DFT results

According to BLYP, LaCoIr in Imma (at 20 GPa) (remark: without LO-TO splitting) has a highest phonon wavenumber at q = 0 (without LO–TO splitting) of 256 1/cm.
According to DFT (PBEsol), rhombohedral Al4Co2Ir in R-3m (remark: without LO-TO splitting) has a highest phonon wavenumber at q = 0 (without LO–TO splitting) of 391 1/cm.
At the SevenNet-l3i5 (machine-learned potential) level, rhombohedral Sb2V3W3 in R32 (remark: without LO-TO splitting) shows a highest phonon wavenumber at q = 0 (without LO–TO splitting) of 257 1/cm.
At the PET-OMat-S (machine-learned potential) level, Ni9InSn2 in P-6m2 (remark: without LO-TO splitting) shows a highest phonon wavenumber at q = 0 (without LO–TO splitting) of 251 1/cm.
According to PET-OMat-S (machine-learned potential), trigonal Ag4Cu3Ni2Sn3 in P3m1 (remark: without LO-TO splitting) has a highest phonon wavenumber at q = 0 (without LO–TO splitting) of 173 1/cm.
According to MACE-MPA-0 (machine-learned potential), hexagonal B2Ir3Pu in P6/mmm (biaxial ε∥ = +2.4%, (0001) plane) (remark: without LO-TO splitting) has a highest phonon wavenumber at q = 0 (without LO–TO splitting) of 616 1/cm.
According to PET-MAD-S 1.6 (machine-learned potential), Ni3AuO in Pm-3m (remark: without LO-TO splitting) has a highest phonon wavenumber at q = 0 (without LO–TO splitting) of 508 1/cm.
At the DFT (PBEsol) level, Sc4GaC2Pb in P-6m2 (remark: without LO-TO splitting) shows a highest phonon wavenumber at q = 0 (without LO–TO splitting) of 564 1/cm.